Computed values

Compound; Space group; Case; Functional; Mean radial displacement of the defect's first coordination shell (positive outward) [Å]; Largest atomic shift in the host crystal [Å]
barium strontium oxide BaSrO2; C2/m, No. 12; neutral Sr on the Ba site (Sr_Ba), -3.6% biaxial strain in the (11-20) plane (cubic {110}), 36-atom supercell; DFT-PBEsol; -0.089; 0.098
cubic SrF2; -; neutral vacant Sr site (Va_Sr), simulation box of 24 atoms; DFT (r2SCAN); 0.158; 0.158
titanium zirconium nitride TiZr2N3; P-3m1, No. 164; neutral vacant Zr site (Va_Zr), simulation box of 24 atoms; DFT-PBE; 0.075; 0.126
In3AlP3As; Pm, No. 6; neutral P on the As site (P_As), simulation box of 32 atoms; DFT-PBE; -0.066; 0.072
SiGe; Imm2; neutral Si vacancy (site 4 of 5), 50-atom cell; DFT-PBE; -0.163; 0.267
Sn3Si7; Cm; neutral Si vacancy (site 1 of 7), 30-atom cell; DFT (r2SCAN); -0.576; 2.128
Ti2GaAl intermetallic; Pmmm, No. 47; neutral vacant Ti site (Va_Ti), simulation box of 32 atoms; DFT-PBE; -0.031; 0.100
tin germanide SnGe2; P3m1, No. 156; neutral Ge on the Sn site (Ge_Sn) (site 2 of 2), simulation box of 24 atoms; DFT (r2SCAN); -0.120; 0.155
gallium aluminum antimonide Ga2Al3Sb5; Cm, No. 8; neutral vacant Sb site (Va_Sb) (site 4 of 5), simulation box of 30 atoms; DFT-PBE; -0.294; 0.873
pyrite-type PtBi2; Pa-3, No. 205; neutral vacant Pt site (Va_Pt), simulation box of 24 atoms; DFT-PBEsol; -0.099; 0.131
InAl6P5As2; Imm2, No. 44; neutral vacant Al site (Va_Al) (site 2 of 6), simulation box of 28 atoms; DFT-PBEsol; -0.122; 0.186
barium platinum silicide BaPtSi3; I4mm, No. 107; neutral Si on the Pt site (Si_Pt), simulation box of 25 atoms; DFT-PBEsol; 0.108; 0.152